* Zr(cyclo[CCHCHCHCH])(N(CH3)2)3 adsorbed on Al-terminated D023-ZrAl3(110): rev-vdW-DF2 d_max(Zr-C) within the adsorbate 2.89 Å, longest C-C bond length in the adsorbate 1.48 Å